DFT results

compound; symmetry; functional; formation energy [eV per atom]
Ti35Sn; P-6m2; DFT-r2SCAN; -0.01